DFT results

formula	space group	case	functional	remark	result
C2Cr2N3Ti3	No. 166	neutral V_Ti defect (next to 3 C and 3 N), 40-atom cell, from the pure elements	MACE-MPA-0 (machine-learned potential)	-	E_f 4.80 eV
tetragonal Heusler FeRh2Sn(100)	-	6.1 Å film	r2SCAN	-	surface energy 1.83 J m-2
V7Co6	-	(10-11) film, about 8 Å thick, with Rh for the outermost Co	BEEF-vdW	-	theoretical bandgap 0.00 eV
CdGeLi2(110)	No. 225	4.5 Å film	LDA	doubtful: it includes the strain energy of another functional's geometry	surface energy 0.63 J m-2
GaGe10Si6Sn7	No. 1	middle pair	SOGGA	doubtful	average DOS within approximately ±0.4 eV of the Fermi level 0.127 states/eV per atom
MnRu2Sn	No. 225	-	r2SCAN	not the ground state	magnetic moment 0.80 μ_B/atom
Rh2Ta(010)	No. 65	11.9 Å film	r2SCAN	-	E_vac − EF 4.79 eV
ordered HfSe1.5Te0.5	No. 12	neutral V_Se defect (site 1 of 3), 24-atom cell, from the pure elements	HSE06+D3(BJ)	doubtful: it includes the strain energy of another functional's geometry	E_f 4.66 eV